Simulation summary

| formula | space group | case | experimental value | method | remark | E_vac − E_CBM [eV] |
|---|---|---|---|---|---|---|
| ZrS2 | P21/c | (001) surface, 12.4 Å film | - | AM05 | - | 4.20 |
| In2AlN3 | Imm2, orthorhombic | (010)-oriented surface, t_film = 5.1 Å | - | revTPSS | - | 4.31 |
| InGaSe2 | P6_3mc, hexagonal | isolated sheet, 3 ML | - | optB88-vdW | doubtful | 4.68 |
| InAlPAs | R3m | (11-20) surface, 6.1 Å film | - | RPBE | - | 4.65 |
| α-LiGaO2 | R-3m, rhombohedral | (11-20)-oriented surface, t_film = 8.7 Å | - | PBE | - | 3.34 |
| InGaAsSb | R3m, rhombohedral | (11-20)-oriented surface, t_film = 6.4 Å | - | LDA | - | 4.96 |
| SnGeO4 | P2_1/c, monoclinic | (010)-oriented surface, t_film = 4.6 Å | - | PW91 | - | 6.17 |
| cubic CdSe | F-43m, cubic | (110)-oriented surface, t_film = 4.3 Å | CdSe (hexagonal, P63mc): electron affinity 4.95 eV | LDA | - | 4.16 |